DFT results

## Ru2PtNi (Cmmm, no. 65)
HSE results
calculated band gap: 0.00 eV

## YCd2SbO6 (R3, no. 146), on the lattice of YCd2BiO6
HSE results
calculated band gap: 3.23 eV

## Zr3Ga (P63/mmc)
PBEsol+SOC results
calculated band gap: 0.00 eV

## Cu3Al (Imm2, no. 44)
r²SCAN results
calculated band gap: 0.00 eV

## RbCdInBr6 (P312, no. 149)
PBEsol0+SOC results
calculated band gap: 4.33 eV

## Y6Co4NiPd (I4/mmm, no. 139), +2.4% uniaxial strain along [100]
HSE results
calculated band gap: 0.00 eV

## V4MoAl (P4/mmm)
LAK results
calculated band gap: 0.00 eV

## Ca2CoO3 (P-3m1, no. 164), on the lattice of Ca2MnO3
LDA results
calculated band gap: 0.00 eV

## Sc5GaN6 (Cm, no. 8)
DD-r2SCANH results
calculated band gap: 4.19 eV

## BAl3Sb4 (R3m, no. 160), at 0.5 GPa
r²SCAN results
calculated band gap: 0.00 eV

## PtNiAl2 (Fm-3m)
HSE results
calculated band gap: 0.00 eV

## RbCsO (F-43m, no. 216)
vdW-DF-cx results
calculated band gap: 1.95 eV

## orthorhombic silicon disulfide (Ibam, no. 72), +1.5% uniaxial strain along [100]
HSE06+D3 results
calculated band gap: 4.07 eV

## SrTiPt2Ga (I-4m2, no. 119)
HSE results
calculated band gap: 0.00 eV

## α-NbPd3, -1% biaxial strain in the (110) plane
GGA-PBEsol results
calculated band gap: 0.00 eV

## CsNaSeF6 (P312), +2% biaxial strain in the (0001) plane, other dimensions held
TM results
calculated band gap: 4.42 eV

## GeSi5 (Cmc2_1, no. 36)
LDA results
calculated band gap: 0.32 eV

## Al2STe2 (Imm2), on the lattice of Ga2STe2
LMBJ results
calculated band gap: 2.97 eV

## tin disulfide (SnS2) (P2_1/c, no. 14)
r2SCAN+D3(BJ) results
calculated band gap: 2.15 eV
experiment: SnS2 (CdI2 type, P-3m1): band gap 2.22 eV (single crystal, 300 K, indirect, allowed transitions, optical absorption)

## Al4PAsSb2 (R3m, no. 160), +3.6% shear strain between [1-100] and [11-20]
SOGGA11 results
calculated band gap: 0.00 eV

## CsTlSe (C2/m, no. 12)
AM05 results
calculated band gap: 1.30 eV

## Zr2CSi (Pmc2_1, no. 26)
GGA-PBEsol results
calculated band gap: 0.00 eV

## Mg4RhPd2Au (R-3m, no. 166), -2% uniaxial strain along [0001]
HSE results
calculated band gap: 0.00 eV

## B1 magnesium selenide
vdW-DF3-opt1 results
calculated band gap: 1.78 eV
experiment: MgSe (zinc blende, F-43m): band gap 4.05 eV (300 K)